Simulation summary

compound, symmetry, case, functional, remark, result
a-HfO2 and a-SiO2 between two TiN(001) electrodes (+1.7 O/nm²), -, added O atom (bonded to 4 Ti at 1.89 to 1.91 Å; 3.2 Å into the electrode from the electrode's outer plane against the amorphous HfO2) at interstitial O (3.2 Å into the electrode from the electrode's outer plane against the amorphous HfO2) in a stack, PBEsol ΔSCF on r2SCAN geometries, atoms' shifts narrowly missed their lab check; one small model of the interface; the shift's zero is unsure by a few tenths of an eV; includes this model's interface dipole, "O 1s core-level shift relative to the mean binding energy 3 to 5.5 Å from the metal in defect-free amorphous HfO2 -0.53 eV; O 1s core-level shift in the initial-state approximation, referenced to the average over sites 3–5.5 Å from the metal in defect-free a-HfO2 0.28 eV; screening part of the O 1s XPS chemical shift, measured from the mean line position 3–5.5 Å away from the metal in amorphous HfO2 with the defect absent -0.81 eV"
a-InGaO (In:Ga = 1:5), -, "O atom (neighbours Ga at 1.84 Å (which has 4 O), Ga at 1.90 Å (5 O), Ga at 2.00 Å (5 O)), quenched structure 2, no defects", HSE06 ΔSCF on r2SCAN geometries, not checked against measurements; a learned potential made the glass, O 1s BE shift vs. mean O BE of the defect-free film 0.00 eV
Ti3AlC(001)/amorphous HfO2/Ti3AlC(001), -, "O atom (bonded to 1 Al at 1.84 Å, 1 Hf at 1.95 Å and 1 Ti at 2.07 Å; 1.3 Å outside the electrode's outer plane) in a stack", r2SCAN ΔSCF, atoms' shifts narrowly missed their lab check; one small model of the interface; the stack's own moments are left out; the shift's zero is unsure by a few tenths of an eV, O 1s CLS vs. mean BE in a-HfO2 at 3–5.5 Å from the metal -0.62 eV
SiO2 on Si(001) (model 3), -, O atom (bonded to 2 Si at 1.65 to 1.66 Å with an angle of 156°; 1.9 Å from the defect's centre; at the interface) at a Si vacancy (charge 0; 0.6 Å into the Si from the interface) in a stack, HSE06 ΔSCF, atoms' shifts narrowly missed their lab check; one small model of the interface; includes a wider rearrangement of the stack; atoms move off their sites, ΔE_B(O 1s) relative to the same atom in the defect-free system 0.13 eV
SiO2 on Si3N4, -, O atom (bonded to 2 Si at 1.59 to 1.61 Å with an angle of 134°; 4.1 Å from the defect's centre; 0.7 Å into the amorphous SiO2 from the interface) at an O vacancy (charge 0; 2.7 Å into the amorphous SiO2 from the interface) in a stack, HSE06 ΔSCF, atoms' shifts narrowly missed their lab check; one small model of the interface, O 1s chemical shift from the average binding energy in the bulk-like region of the amorphous SiO2 in the absence of the defect -0.40 eV
"MIM structure with a monoclinic HfO2(010) dielectric, TiN(001) electrodes and 3.7 × 10¹⁴ cm⁻² of excess O", -, O atom (bonded to 4 Hf at 2.15 to 2.40 Å; 4.3 Å into the monoclinic HfO2(010) from the electrode's outer plane) in a stack, r2SCAN ΔSCF, atoms' shifts narrowly missed their lab check; one small model of the interface; the shift's zero is unsure by a few tenths of an eV, O 1s peak shift towards higher binding energy from the average position in monoclinic HfO2(010) at 3 to 5.5 Å from the metal surface 0.25 eV
amorphous In-Ga-Zn-O (In:Ga:Zn = 5:1:3), -, "O atom (of a hydroxyl; neighbours Zn at 2.03 Å (which has 4 O), Zn at 2.08 Å (4 O), In at 2.28 Å (6 O); H at 0.996 Å; 1.0 Å from the defect) at interstitial H (charge +1; as a hydroxyl; nearest metals Zn at 2.3 Å, Zn at 2.6 Å, In at 2.6 Å, In at 2.6 Å and Ga at 2.8 Å)", HSE06 ΔSCF on r2SCAN geometries, "a learned potential made the glass; without the cell's charged background, about 0.2 eV higher per unit of positive charge", O 1s BE shift vs. mean O BE of the defect-free film 1.39 eV
amorphous In-Zn oxide (In:Zn = 1:1), -, "O atom (neighbours Zn at 2.01 Å (which has 4 O), Zn at 2.05 Å (4 O), In at 2.18 Å (6 O), In at 2.19 Å (6 O)), defect-free, quenched sample 1", HSE06 ΔSCF on r2SCAN geometries, not checked against measurements; a learned potential made the glass, O 1s BE shift vs. mean O BE of the defect-free film -0.26 eV
wurtzite GaN, P63mc, "interstitial O, charge -2, atom: O with 3 Ga at 1.89 Å and 3 N at 2.36 to 2.37 Å, part of the defect", HSE06 ΔSCF on r2SCAN geometries, such values missed their lab check, O 1s BE shift referenced to the oxygen-on-nitrogen defect with charge +1 -4.95 eV
rutile SnO2, P42/mnm, "Re on Sn's site, charge +3, atom: O with 1 Re at 1.88 Å and 2 Sn at 2.23 Å, 1.9 Å from the defect", PBEsol ΔSCF on r2SCAN geometries, "such values missed their lab check; less sure, as charge may have moved towards the hole", O 1s binding energy shift with respect to the pristine bulk 1.52 eV
"Ir(111), with a quarter layer of O in fcc hollows (2×2)", -, "O atom (bonded to H and C; donating an H bond to O) of intact adsorbed HCOOH, coverage 0.98 per nm²", RPBE ΔSCF on r2SCAN+rVV10 geometries, not checked against measurements, "ΔBE(O 1s) vs. O bonded to H and C in HCOOH(g), bare-surface work function added -2.02 eV"
alpha-quartz SiO2, P3221, "Mg on Si's site next to interstitial H, charge -1, atom: O with 1 Si at 1.56 Å and 1 Mg at 1.84 Å, 1.8 Å from the defect", PBEsol ΔSCF on r2SCAN geometries, such values missed their lab check, O 1s binding energy shift with respect to the pristine bulk -3.17 eV
Ru(0001)-(1×1)-H with H in all fcc hollows, -, "O atom (in C9H24NO3Si, which has no bond to the surface; bonded to C and Si; one of 3 alike) of reacted (3-aminopropyl)triethoxysilane (turned into C9H24NO3Si (with H from the slab, with no bond to the surface)), at a coverage of 0.63/nm²", r2SCAN ΔSCF on r2SCAN+rVV10 geometries, not checked against measurements; other products may be lower; the hole is probably overscreened in this small cell, "core-level O 1s binding-energy shift (relative to O bonded to C and Si in gaseous APTES, after adding the adsorbate-free surface's work function) 1.11 eV; final-state (screening) part of the O 1s shift (relative to O bonded to C and Si in gaseous APTES, after adding the adsorbate-free surface's work function) -0.77 eV"
amorphous SiO2 capped with amorphous HfO2 (model no. 2), -, O atom (bonded to 2 Si at 1.60 to 1.61 Å with an angle of 137°; 6.2 Å into the amorphous SiO2 from the interface) in a stack, PBEsol ΔSCF on HSE06 geometries, atoms' shifts narrowly missed their lab check; one small model of the interface; includes this model's interface dipole, "ΔE_B(O 1s) referenced to the average line position inside the a-HfO2 layer 1.83 eV; O 1s binding energy shift without final-state screening, measured from the average line inside the amorphous HfO2 0.07 eV; final-state contribution to the O 1s core-level shift relative to the mean line inside the amorphous HfO2 1.76 eV"
bare MgO(100), -, "O atom (in CHO2; bonded to C, and to Mg of the surface; accepting an H bond from O; one of 2 alike) of reacted HCOOH (split into CHO2 (on Mg) and H (on O)), coverage 0.71 per nm²", HSE06 ΔSCF on r2SCAN+rVV10 geometries, not checked against measurements; other products may be lower, chemical shift ΔE_b of the oxygen 1s binding energy relative to oxygen bonded to carbon in HCOOH vapour -2.63 eV
amorphous In-Ga oxide (In:Ga = 3:1), -, "O atom (neighbours Ga at 1.83 Å (which has 4 O), In at 2.12 Å (5 O), In at 2.14 Å (6 O); 3.62 Å from the defect) at an O vacancy (charge 0; the missing O was bonded to 2 In and 1 Ga; nearest metals Ga at 1.6 Å, In at 2.0 Å, In at 2.6 Å, In at 2.9 Å and In at 3.7 Å)", LAK ΔSCF on r2SCAN geometries, not checked against measurements; a learned potential made the glass, O 1s BE shift vs. mean O BE of the defect-free film -0.02 eV